Simulation summary

Calculations on Ni4Sn3Sb (Pmm2, No. 25) with optPBE-vdW yield an electronic density of states near the Fermi level (within about 0.4 eV) of 0.487 states/eV per atom.

With DFT-HSE06, we obtain for Rb5RhSeO2 (P4/mmm, No. 123) a maximum local spin moment of 1.477 Bohr magnetons.

Calculations on Ca2Ag2ZrSe4S (Cm) with MS0 yield a m_h* (harmonic average over directions) of 0.485 m_e.

Calculations on NiPt3Te4 (Fmmm, No. 69) with DFT-PBEsol yield an electronic density of states near the Fermi level (within about 0.2 eV) of 0.185 states/eV per atom.

Calculations on Pb (Im-3m) (+1% uniaxial strain along [001]) with MS2 yield an electronic density of states near the Fermi level (within about 0.2 eV) of 0.587 states/eV per atom and an average electron speed at the Fermi level of 13.36 10⁵ m/s.

Calculations on OsHBr2Cl4 (C2/m, No. 12) (-3% biaxial strain in the (100) plane) with r²SCAN+D3(BJ) yield a calculated electronic band gap of 0.7 eV.

Calculations on Ru3Ge4 (C2/m, No. 12) with MACE-MPA-0 (machine-learned potential) yield a VRH shear modulus G of 47.27 GPa, an aggregate Young's modulus Y (VRH) of 129.0 GPa, a VRH Poisson's ratio of 0.364, a polycrystalline longitudinal sound velocity of 5.122 km s⁻¹, a polycrystalline shear wave velocity of 2.368 km s⁻¹ and a θ_D from the mean sound velocity of 310.7 K.

With DFT-PBEsol, we obtain for Rb2PdH6 (Fm-3m) (+1% biaxial strain in the (001) plane) (remark: doubtful) a m_h* (harmonic average over directions) of 2.188 m_e.

Calculations on Ag2UF6 (P-62m, No. 189) with PBEsol+SOC yield a maximum local spin moment of 1.580 Bohr magnetons and a highest atom-resolved orbital moment m_L in absolute value of 2.862 Bohr magnetons.

With DFT-PBEsol, we obtain for MnSnGe (I4mm, No. 107) (spins up-down-up-down) an average nearest-neighbour interatomic distance of 2.619 angstrom.

Calculations on BaGe3Te4 (Pm, No. 6) (+0.75% biaxial strain in the (100) plane) with DFT-r2SCAN yield a m_h* (harmonic average over directions) of 0.394 m_e, an elastic strain energy of 0.434 meV atom⁻¹ and an average in-plane stress (tensile positive) of 0.290 GPa.

With DFT-HSE06, we obtain for ordered Hf0.75Ti0.25O2 (Pmmm, No. 47) (at 3 GPa) a calculated electronic band gap of 3.1 eV.

With rev-vdW-DF2, we obtain for SeO3 (Cmcm, No. 63) (remark: doubtful) a m_h* (harmonic average over directions) of 3.183 m_e.

Calculations on wurtzite-stannite Cu2HgGeS4 (Pmn21, No. 31) (+2.25% biaxial strain in the (010) plane) with DFT-HSE06 yield a calculated minimum direct band gap of 1.146 eV, an elastic strain energy of 7.664 meV atom⁻¹ and an average in-plane stress (tensile positive) of 2.785 GPa. In experiments on unstrained Cu2HgGeS4 (high-temperature orthorhombic, Pmn21), the band gap is 1.6 eV.

With r²SCAN+D3(BJ), we obtain for C18H12Br4 (P-1) (at 8 GPa) (remark: without LO-TO splitting) a highest Γ-point phonon frequency of 3271 cm-1.

Calculations on SiCl2F3I (Cmce) (at 0.5 GPa) with HSE06+D3(BJ) (remark: without LO-TO splitting) yield a highest Γ-point phonon frequency of 1033 cm-1.